Calculated properties

Calculations on PbMgSeS (No. 109) with PBEsol yield an electron effective mass m* of 0.18 m0.
With PBEsol+DMFT, we obtain for A15 SnV3 a largest persistent d-electron local moment in the paramagnet of 0.401 μ_B, a max. instantaneous d moment of 1.959 μ_B and an effective mass enhancement of 1.435.
With r2SCAN+SOC, we obtain for Cu3Ni (No. 221) (using the NiPt3 cell parameters) (remark: doubtful) a density of states within about 0.2 eV of the Fermi energy of 0.600 states/eV per atom.
Calculations on In2Li2S3Se (No. 5) with rev-vdW-DF2 yield an electron effective mass m* of 0.27 m0.
Calculations on ScYN2 (Pmmn) with PET-OMat-S (machine-learned potential) (remark: without LO-TO splitting) yield a highest Γ-point phonon frequency of 563 cm⁻¹.
With r2SCAN, we obtain for LuK2RbBr6 (No. 146) (remark: without LO-TO splitting) a highest Γ-point phonon frequency of 165 cm⁻¹.
With SevenNet-l3i5+D3(BJ) (machine-learned potential), we obtain for CdCa2I5Br (No. 8) a compression modulus of 14 GPa.
With HSE06, we obtain for Al5AgMoNb (No. 25) a calculated VBM–CBM gap of 0.0 eV.
Calculations on BaYSe2F (P4/mmm) (-1% biaxial strain in the (001) plane) with HSE06 yield a calculated VBM–CBM gap of 2.4 eV.
With HSE06, we obtain for MgAs2 (No. 11) a density of states within about 0.2 eV of the Fermi energy of 0.133 states/eV per atom.
With HSE06, we obtain for Ba3Ca3Bi2SbH3 (R32) (at 2 GPa) a calculated VBM–CBM gap of 1.1 eV.
With r2SCAN, we obtain for Al8P7As (R3m) a min. optical phonon freq. at Γ (imag. as negative) of 49.06 cm⁻¹, a κl,avg (300 K) of 58.60 W m-1 K-1, a lattice thermal conductivity perpendicular to the c axis at 300 K of 70.73 W m-1 K-1, a κL along the c axis at 300 K of 34.34 W m-1 K-1 and an average lattice thermal conductivity of the isotopically pure crystal at 300 K of 58.60 W m-1 K-1.
Calculations on SnPtZn (No. 216) with PET-MAD-S 1.6 (machine-learned potential) yield a G_VRH of 12.60 GPa, a VRH Young's modulus of 36.29 GPa, a C11 of 118.3 GPa, a C12 of 92.00 GPa, a C44 of 12.23 GPa and a Poisson's ratio (Voigt–Reuss–Hill average) of 0.440.
Calculations on GaIrTiZn (No. 216) with HSE06 yield a calculated minimum vertical band gap of 1.171 eV.
Calculations on thallium cobalt trichloride (No. 194) (biaxially strained by -1.6% in the (10-10) plane) with PBEsol (remark: without LO-TO splitting) yield a highest Γ-point phonon frequency of 275 cm⁻¹.
With PBEsol, we obtain for Li2NaO3 (No. 155) a formation enthalpy of -1.2 eV per atom.
With EV93, we obtain for SrZnWO5 (C2/c) (remark: doubtful) an electron effective mass m* of 1.60 m0.
Calculations on InMnNO (No. 26) with PBEsol (remark: not the ground state) yield a formation enthalpy of -0.5 eV per atom.
With rVV10, we obtain for YCo2Ni2Sn (Cmmm) a density of states within about 0.4 eV of the Fermi energy of 1.300 states/eV per atom, an electron spin polarization in an energy window around EF of -39.15 % and a highest spin moment of any atom of 0.925 μ_B.
With vdW-DF3-opt2, we obtain for Ru2CaSrSi2 (No. 99) a density of states within about 0.4 eV of the Fermi energy of 0.455 states/eV per atom.
Calculations on CaNa2O2 (No. 164) with PET-OMat-S+D3(BJ) (machine-learned potential) yield an atomic volume of 14 A^3/atom.
With LAK, we obtain for CoZn (Pm-3m) an atomic volume of 13 A^3/atom.
With r2SCAN, we obtain for Ga5InSb6 (No. 156) (biaxially strained by -2% in the (10-10) plane) an atomic volume of 29 A^3/atom.
Calculations on AgSrO2 (No. 12) (+1.2% [001] uniaxial strain) with r2SCAN+D3(BJ) (remark: without LO-TO splitting) yield a highest Γ-point phonon frequency of 516 cm⁻¹.